First-principles data

amorphous Sc0.7Tm0.3O0.91N0.39/GaN by r2SCAN with hybrid band edges (remark: a learned potential made the glass; this method failed a lab check: barrier for electrons; 4f levels left out) → electron barrier 1.311 eV
film of BeTl on amorphous HfO2 by r2SCAN (remark: a learned potential made the glass; this method failed a lab check: effective work function on HfO₂) → effective work function 3.439 eV
ZrN(100) [Fm-3m] on a HfZrO4(001) [P21] [ferroelectric hafnia (100)] substrate by r2SCAN+rVV10 (remark: this method failed a lab check: work of separation) → work of separation 2.08 J/m²
P63/mmc V2AlC(0001) on Aea2 Si2CN4(100) by r2SCAN+rVV10 (remark: this method failed a lab check: work of separation) → work of separation 3.04 J/m²
Ti(0001) [P63/mmc] on a LaBi(100) [Fm-3m] substrate by r2SCAN+rVV10 → work of separation 2.09 J/m², shortest distance across 2.81 Å, contact potential 0.88 eV
ScAu on top of SiGe(110) by r2SCAN with HSE06 band edges (remark: this method failed its lab check) → electron barrier 0.49 eV, hole barrier 0.54 eV
interface of β-Ga1.5Al0.5O3 with β-Al0.5In0.25Ga1.25O3 grown on β-Ga1.5Al0.5O3(001) by a dielectric-dependent hybrid + spin-orbit coupling (remark: this method failed a lab check: barrier for holes) → hole barrier from the first layer into the second -0.067 eV
interface between Pt(001) and BeAl2O4(101) by r2SCAN+rVV10 with HSE06 band edges → electron barrier 5.25 eV